Simulation summary

1. Mo2Ra3O9 (R-3c, rhombohedral): r²SCAN+U density 7.67 g/cm³, energy above competing phases -38 meV/atom
2. Ta3Ru4In2 (I4/mmm): r2SCAN meta-GGA density 12.64 g/cm³, energy above competing phases 95 meV/atom, cohesive energy 6.26 eV/atom, states at Fermi level 0.65 per eV per atom
3. Cu2CaBa2Si2 (R-3m, rhombohedral): r²SCAN+rVV10 density 4.24 g/cm³, energy above competing phases 45 meV/atom, cohesive energy 3.87 eV/atom, states at Fermi level 0.32 per eV per atom
4. Al3CuSi2O10 (Pca2_1, orthorhombic), no spin: r2SCAN meta-GGA density 3.48 g/cm³, cohesive energy 5.99 eV/atom
5. La7AgCu16O32 (P2): r²SCAN+U density 6.48 g/cm³, energy above competing phases 20 meV/atom, states at Fermi level 0.09 per eV per atom
6. ReUB4 (P-6m2, hexagonal): r2SCAN meta-GGA density 12.46 g/cm³, energy above competing phases 421 meV/atom, cohesive energy 6.45 eV/atom, states at Fermi level 0.47 per eV per atom
7. tantalum(III) nitride (TaN) (Amm2, orthorhombic): r2SCAN meta-GGA density 14.70 g/cm³, energy above competing phases 26 meV/atom, cohesive energy 7.70 eV/atom, states at Fermi level 0.04 per eV per atom [experiment: TaN (hexagonal, P-62m): cohesive energy 7.8 eV per atom (atomization enthalpy at 298 K, thermochemical cycle); TaN (phase not stated): density 13800 kg/m³]
8. Sc2O2Te (C2/c, monoclinic): r²SCAN+rVV10 density 4.97 g/cm³, energy above competing phases 6 meV/atom, cohesive energy 6.39 eV/atom
9. Cu10Ag12Li12Te3I32 (P2, monoclinic): r²SCAN+rVV10 density 4.76 g/cm³, energy above competing phases 78 meV/atom, cohesive energy 2.76 eV/atom, states at Fermi level 0.17 per eV per atom
10. W2LaSbO9 (C2/c, monoclinic): r2SCAN meta-GGA density 5.75 g/cm³, energy above competing phases 15 meV/atom, cohesive energy 6.18 eV/atom
11. Cu3Nb2O8 (P-1): r2SCAN meta-GGA density 5.59 g/cm³, energy above competing phases 28 meV/atom, cohesive energy 5.52 eV/atom
12. PdY (Pnma, orthorhombic): r2SCAN meta-GGA density 7.27 g/cm³, energy above competing phases -62 meV/atom, cohesive energy 5.03 eV/atom, states at Fermi level 0.64 per eV per atom
13. Pt9MnNa2Si5 (C2, monoclinic): r2SCAN meta-GGA density 10.88 g/cm³, energy above competing phases 71 meV/atom, cohesive energy 5.36 eV/atom, states at Fermi level 0.21 per eV per atom
14. LaMg4Zn (P-6m2): revTPSS density 3.50 g/cm³, states at Fermi level 0.51 per eV per atom
15. Na2CsP11 (P2_1, monoclinic): r2SCAN meta-GGA density 2.24 g/cm³, cohesive energy 3.21 eV/atom
16. BeNa2I4 (I-42m, tetragonal): r²SCAN+rVV10 density 3.17 g/cm³, energy above competing phases 87 meV/atom, cohesive energy 2.74 eV/atom
17. magnesium scandium selenide (MgSc2Se4) (Cmcm, orthorhombic): r2SCAN meta-GGA density 4.50 g/cm³, energy above competing phases 88 meV/atom, cohesive energy 4.59 eV/atom
18. Hf2Sc5CsTe12 (C2/m, monoclinic): r²SCAN+rVV10 density 5.33 g/cm³, energy above competing phases 31 meV/atom, cohesive energy 4.57 eV/atom
19. Al7Ga3Co2Zr2 (Pma2, orthorhombic): r2SCAN meta-GGA density 5.23 g/cm³, energy above competing phases 14 meV/atom, cohesive energy 4.38 eV/atom, states at Fermi level 0.28 per eV per atom
20. TcBa4O6 (R-3c, rhombohedral): r2SCAN meta-GGA density 6.37 g/cm³, energy above competing phases 27 meV/atom, cohesive energy 5.47 eV/atom
21. AlNaGe2P4 (I-4, tetragonal): r2SCAN meta-GGA density 3.04 g/cm³, energy above competing phases 170 meV/atom, cohesive energy 3.45 eV/atom
22. GdGe26Si26Bi (R3m): r2SCAN meta-GGA density 4.21 g/cm³, energy above competing phases 88 meV/atom, cohesive energy 4.18 eV/atom
23. Al3RaSi (P4/nmm, tetragonal): r2SCAN meta-GGA density 4.73 g/cm³, energy above competing phases 61 meV/atom, cohesive energy 3.57 eV/atom, states at Fermi level 0.26 per eV per atom
24. Rh3Si (Pnma), no spin: r2SCAN meta-GGA density 10.48 g/cm³, cohesive energy 5.76 eV/atom, states at Fermi level 0.527 per eV per atom
25. AgBa3N (Pm-3m, cubic): GGA-PBEsol density 5.44 g/cm³, energy above competing phases 134 meV/atom, states at Fermi level 0.89 per eV per atom
26. LaSb2Se (Cmcm, orthorhombic): rev-vdW-DF2 density 6.54 g/cm³, states at Fermi level 0.298 per eV per atom
27. Ta4GeC2Sb2 (P6_3/mmc, hexagonal): r2SCAN meta-GGA density 11.38 g/cm³, cohesive energy 6.65 eV/atom, states at Fermi level 0.335 per eV per atom
28. ZrTe4 (P4/mcc): r²SCAN+rVV10 density 6.34 g/cm³, energy above competing phases 19 meV/atom, cohesive energy 3.86 eV/atom, states at Fermi level 0.24 per eV per atom
29. ordered Sn0.75Ge0.25Se (Pmc2_1, orthorhombic): r²SCAN+rVV10 density 5.86 g/cm³, energy above competing phases 14 meV/atom
30. WSnTiO7 (P2_1/c, monoclinic): r²SCAN+rVV10 density 6.67 g/cm³, energy above competing phases 55 meV/atom, cohesive energy 6.15 eV/atom
31. LiGdMg2Mo6O16 (P3m1): r²SCAN+U density 5.74 g/cm³, energy above competing phases 100 meV/atom
32. Ni12GeSb3 (P4/mmm): r2SCAN meta-GGA density 9.73 g/cm³, energy above competing phases 51 meV/atom, cohesive energy 4.31 eV/atom, states at Fermi level 0.68 per eV per atom